DFT results

At the binary-encounter-Bethe (BEB) theory on Hartree-Fock orbitals with an ωB97M-V threshold level, gaseous ScH(OMe)2 (name: hydridodimethoxoscandium) (remark: not checked against measurements; Hartree-Fock's electronic state may differ from DFT's) shows a total electron ionization cross section at 10 eV of 0.107 Å², a total electron ionization cross section at 12 eV of 0.564 Å², a total electron ionization cross section at 15 eV of 1.92 Å², a total electron ionization cross section at 20 eV of 4.44 Å², a total electron ionization cross section at 30 eV of 8.28 Å² and a total electron ionization cross section at 50 eV of 11.5 Å².
At the binary-encounter-Bethe (BEB) theory on Hartree-Fock orbitals with an ωB97M-V threshold level, gaseous Si(iBu)Cl2 (name: dichloro(isobutyl)silicon) (remark: not checked against measurements) shows a total electron ionization cross section at 10 eV of 0.288 Å², a total electron ionization cross section at 12 eV of 0.561 Å², a total electron ionization cross section at 15 eV of 2.14 Å², a total electron ionization cross section at 20 eV of 6.59 Å², a total electron ionization cross section at 30 eV of 13.0 Å² and a total electron ionization cross section at 50 eV of 18.3 Å².
At the binary-encounter-Bethe (BEB) theory on Hartree-Fock orbitals with an ωB97M-V threshold level, gaseous WF2Cl (name: chlorodifluorotungsten) (remark: not checked against measurements; Hartree-Fock's electronic state may differ from DFT's) shows a total electron ionization cross section at 10 eV of 0.0819 Å², a total electron ionization cross section at 12 eV of 0.283 Å², a total electron ionization cross section at 15 eV of 0.926 Å², a total electron ionization cross section at 20 eV of 2.62 Å², a total electron ionization cross section at 30 eV of 5.47 Å² and a total electron ionization cross section at 50 eV of 8.03 Å².
At the binary-encounter-Bethe (BEB) theory on Hartree-Fock orbitals with an ωB97M-V threshold level, gaseous NiCpH (name: (cyclopentadienyl)hydridonickel) (remark: not checked against measurements; its ionization threshold is unsure; Hartree-Fock's electronic state may differ from DFT's) shows a total electron ionization cross section at 10 eV of 0.365 Å², a total electron ionization cross section at 12 eV of 1.22 Å², a total electron ionization cross section at 15 eV of 2.51 Å², a total electron ionization cross section at 20 eV of 5.12 Å², a total electron ionization cross section at 30 eV of 9.06 Å² and a total electron ionization cross section at 50 eV of 12.5 Å².
At the binary-encounter-Bethe (BEB) theory on Hartree-Fock orbitals with an ωB97M-V threshold level, gaseous Sn(OH)(dmap) (name: (1-dimethylamino-2-propoxo)(hydroxo)tin) (remark: not checked against measurements) shows a total electron ionization cross section at 10 eV of 0.421 Å², a total electron ionization cross section at 12 eV of 1.06 Å², a total electron ionization cross section at 15 eV of 2.76 Å², a total electron ionization cross section at 20 eV of 7.11 Å², a total electron ionization cross section at 30 eV of 14.0 Å² and a total electron ionization cross section at 50 eV of 20.0 Å².
According to binary-encounter-Bethe (BEB) theory on Hartree-Fock orbitals with an ωB97M-V threshold, gaseous PFCl (name: chlorofluorophosphorus) (remark: not checked against measurements) has a total electron ionization cross section at 10 eV of 0.125 Å², a total electron ionization cross section at 12 eV of 0.331 Å², a total electron ionization cross section at 15 eV of 0.973 Å², a total electron ionization cross section at 20 eV of 2.39 Å², a total electron ionization cross section at 30 eV of 4.59 Å² and a total electron ionization cross section at 50 eV of 6.46 Å².
According to binary-encounter-Bethe (BEB) theory on Hartree-Fock orbitals with an ωB97M-V threshold, gaseous PtI3 (name: platinum triiodide) (remark: not checked against measurements; Hartree-Fock's electronic state may differ from DFT's) has a total electron ionization cross section at 10 eV of 0.195 Å², a total electron ionization cross section at 12 eV of 1.74 Å², a total electron ionization cross section at 15 eV of 5.11 Å², a total electron ionization cross section at 20 eV of 10.1 Å², a total electron ionization cross section at 30 eV of 15.8 Å² and a total electron ionization cross section at 50 eV of 19.4 Å².
At the binary-encounter-Bethe (BEB) theory on Hartree-Fock orbitals with an ωB97M-V threshold level, gaseous YEtCl2 (name: dichloro(ethyl)yttrium) (remark: not checked against measurements; Hartree-Fock's electronic state may differ from DFT's) shows a total electron ionization cross section at 10 eV of 0.171 Å², a total electron ionization cross section at 12 eV of 0.530 Å², a total electron ionization cross section at 15 eV of 2.59 Å², a total electron ionization cross section at 20 eV of 6.42 Å², a total electron ionization cross section at 30 eV of 11.3 Å² and a total electron ionization cross section at 50 eV of 15.2 Å².
At the binary-encounter-Bethe (BEB) theory on Hartree-Fock orbitals with an ωB97M-V threshold level, gaseous Ni(MeCp)H (name: hydrido(methylcyclopentadienyl)nickel) (remark: not checked against measurements; its ionization threshold is unsure; Hartree-Fock's electronic state may differ from DFT's) shows a total electron ionization cross section at 10 eV of 0.435 Å², a total electron ionization cross section at 12 eV of 1.32 Å², a total electron ionization cross section at 15 eV of 2.75 Å², a total electron ionization cross section at 20 eV of 5.92 Å², a total electron ionization cross section at 30 eV of 10.7 Å² and a total electron ionization cross section at 50 eV of 14.9 Å².
At the binary-encounter-Bethe (BEB) theory on Hartree-Fock orbitals with an ωB97M-V threshold level, gaseous Zr(SiH3)4 (name: tetrakis(silyl)zirconium) (remark: not checked against measurements; Hartree-Fock's electronic state may differ from DFT's) shows a total electron ionization cross section at 10 eV of 0.709 Å², a total electron ionization cross section at 12 eV of 2.27 Å², a total electron ionization cross section at 15 eV of 5.89 Å², a total electron ionization cross section at 20 eV of 11.9 Å², a total electron ionization cross section at 30 eV of 19.4 Å² and a total electron ionization cross section at 50 eV of 23.5 Å².
At the binary-encounter-Bethe (BEB) theory on Hartree-Fock orbitals with an ωB97M-V threshold level, gaseous Ta(SH)5 (name: pentakis(sulfanyl)tantalum) (remark: not checked against measurements; Hartree-Fock's electronic state may differ from DFT's) shows a total electron ionization cross section at 10 eV of 0.112 Å², a total electron ionization cross section at 12 eV of 1.23 Å², a total electron ionization cross section at 15 eV of 4.51 Å², a total electron ionization cross section at 20 eV of 10.4 Å², a total electron ionization cross section at 30 eV of 17.6 Å² and a total electron ionization cross section at 50 eV of 22.6 Å².
According to binary-encounter-Bethe (BEB) theory on Hartree-Fock orbitals with an ωB97M-V threshold, gaseous B(SH) (name: (sulfanyl)boron) (remark: not checked against measurements) has a total electron ionization cross section at 10 eV of 0.134 Å², a total electron ionization cross section at 12 eV of 0.572 Å², a total electron ionization cross section at 15 eV of 1.45 Å², a total electron ionization cross section at 20 eV of 2.94 Å², a total electron ionization cross section at 30 eV of 4.76 Å² and a total electron ionization cross section at 50 eV of 5.97 Å².
According to binary-encounter-Bethe (BEB) theory on Hartree-Fock orbitals with an ωB97M-V threshold, gaseous Co(NH2)2 (name: diamidocobalt) (remark: not checked against measurements; its ionization threshold is unsure; Hartree-Fock's electronic state may differ from DFT's) has a total electron ionization cross section at 10 eV of 0.142 Å², a total electron ionization cross section at 12 eV of 0.645 Å², a total electron ionization cross section at 15 eV of 1.53 Å², a total electron ionization cross section at 20 eV of 3.18 Å², a total electron ionization cross section at 30 eV of 5.56 Å² and a total electron ionization cross section at 50 eV of 7.73 Å².
According to binary-encounter-Bethe (BEB) theory on Hartree-Fock orbitals with an ωB97M-V threshold, gaseous tBu-amd (name: the neutral radical of the N,N'-di-tert-butylacetamidinato ligand) (remark: not checked against measurements) has a total electron ionization cross section at 10 eV of 0.0985 Å², a total electron ionization cross section at 12 eV of 0.481 Å², a total electron ionization cross section at 15 eV of 2.29 Å², a total electron ionization cross section at 20 eV of 8.36 Å², a total electron ionization cross section at 30 eV of 17.9 Å² and a total electron ionization cross section at 50 eV of 26.3 Å².
According to binary-encounter-Bethe (BEB) theory on Hartree-Fock orbitals with an ωB97M-V threshold, gaseous SiBrI2 (name: bromodiiodosilyl radical) (remark: not checked against measurements) has a total electron ionization cross section at 10 eV of 0.295 Å², a total electron ionization cross section at 12 eV of 1.49 Å², a total electron ionization cross section at 15 eV of 4.61 Å², a total electron ionization cross section at 20 eV of 9.13 Å², a total electron ionization cross section at 30 eV of 14.1 Å² and a total electron ionization cross section at 50 eV of 17.0 Å².
At the binary-encounter-Bethe (BEB) theory on Hartree-Fock orbitals with an ωB97M-V threshold level, gaseous WCl5(OH2) (name: aquapentachlorotungsten) (remark: not checked against measurements; its ionization threshold is unsure; Hartree-Fock's electronic state may differ from DFT's) shows a total electron ionization cross section at 10 eV of 0.104 Å², a total electron ionization cross section at 12 eV of 0.292 Å², a total electron ionization cross section at 15 eV of 2.20 Å², a total electron ionization cross section at 20 eV of 7.18 Å², a total electron ionization cross section at 30 eV of 14.1 Å² and a total electron ionization cross section at 50 eV of 19.8 Å².
According to binary-encounter-Bethe (BEB) theory on Hartree-Fock orbitals with an ωB97M-V threshold, gaseous GeHCl2 (name: dichlorogermyl radical) (remark: not checked against measurements) has a total electron ionization cross section at 10 eV of 0.0787 Å², a total electron ionization cross section at 12 eV of 0.297 Å², a total electron ionization cross section at 15 eV of 1.35 Å², a total electron ionization cross section at 20 eV of 3.85 Å², a total electron ionization cross section at 30 eV of 7.08 Å² and a total electron ionization cross section at 50 eV of 9.46 Å².
At the binary-encounter-Bethe (BEB) theory on Hartree-Fock orbitals with an ωB97M-V threshold level, gaseous HfF(NMe2)3 (name: tris(dimethylamido)fluorohafnium) (remark: not checked against measurements; Hartree-Fock's electronic state may differ from DFT's) shows a total electron ionization cross section at 10 eV of 0.495 Å², a total electron ionization cross section at 12 eV of 1.40 Å², a total electron ionization cross section at 15 eV of 3.33 Å², a total electron ionization cross section at 20 eV of 8.73 Å², a total electron ionization cross section at 30 eV of 17.5 Å² and a total electron ionization cross section at 50 eV of 25.2 Å².
At the binary-encounter-Bethe (BEB) theory on Hartree-Fock orbitals with an ωB97M-V threshold level, gaseous SnH3(iPr) (name: trihydrido(isopropyl)tin) (remark: not checked against measurements) shows a total electron ionization cross section at 10 eV of 0.0841 Å², a total electron ionization cross section at 12 eV of 0.458 Å², a total electron ionization cross section at 15 eV of 1.97 Å², a total electron ionization cross section at 20 eV of 5.16 Å², a total electron ionization cross section at 30 eV of 9.60 Å² and a total electron ionization cross section at 50 eV of 12.8 Å².
At the binary-encounter-Bethe (BEB) theory on Hartree-Fock orbitals with an ωB97M-V threshold level, gaseous MoHCl3 (name: trichlorohydridomolybdenum) (remark: not checked against measurements; Hartree-Fock's electronic state may differ from DFT's) shows a total electron ionization cross section at 10 eV of 0.105 Å², a total electron ionization cross section at 12 eV of 0.381 Å², a total electron ionization cross section at 15 eV of 1.43 Å², a total electron ionization cross section at 20 eV of 4.89 Å², a total electron ionization cross section at 30 eV of 9.33 Å² and a total electron ionization cross section at 50 eV of 12.9 Å².
According to binary-encounter-Bethe (BEB) theory on Hartree-Fock orbitals with an ωB97M-V threshold, gaseous GeCl3(NHMe) (name: trichloro(methylamino)germane) (remark: not checked against measurements) has a total electron ionization cross section at 10 eV of 0.0163 Å², a total electron ionization cross section at 12 eV of 0.258 Å², a total electron ionization cross section at 15 eV of 1.59 Å², a total electron ionization cross section at 20 eV of 5.40 Å², a total electron ionization cross section at 30 eV of 10.9 Å² and a total electron ionization cross section at 50 eV of 15.5 Å².
At the binary-encounter-Bethe (BEB) theory on Hartree-Fock orbitals with an ωB97M-V threshold level, gaseous InCl2(dmp) (name: dichloro(3-dimethylaminopropyl)indium) (remark: not checked against measurements) shows a total electron ionization cross section at 10 eV of 0.0972 Å², a total electron ionization cross section at 12 eV of 0.573 Å², a total electron ionization cross section at 15 eV of 2.95 Å², a total electron ionization cross section at 20 eV of 8.14 Å², a total electron ionization cross section at 30 eV of 15.8 Å² and a total electron ionization cross section at 50 eV of 22.6 Å².
At the binary-encounter-Bethe (BEB) theory on Hartree-Fock orbitals with an ωB97M-V threshold level, gaseous SnCl2(OEt) (name: dichloro(ethoxo)tin) (remark: not checked against measurements) shows a total electron ionization cross section at 10 eV of 0.0841 Å², a total electron ionization cross section at 12 eV of 0.282 Å², a total electron ionization cross section at 15 eV of 1.70 Å², a total electron ionization cross section at 20 eV of 5.34 Å², a total electron ionization cross section at 30 eV of 10.6 Å² and a total electron ionization cross section at 50 eV of 14.9 Å².
At the binary-encounter-Bethe (BEB) theory on Hartree-Fock orbitals with an ωB97M-V threshold level, gaseous Mo(NtBu)Cl2 (name: (tert-butylimido)dichloromolybdenum) (remark: not checked against measurements; Hartree-Fock's electronic state may differ from DFT's) shows a total electron ionization cross section at 10 eV of 0.146 Å², a total electron ionization cross section at 12 eV of 0.462 Å², a total electron ionization cross section at 15 eV of 2.42 Å², a total electron ionization cross section at 20 eV of 7.37 Å², a total electron ionization cross section at 30 eV of 14.5 Å² and a total electron ionization cross section at 50 eV of 20.5 Å².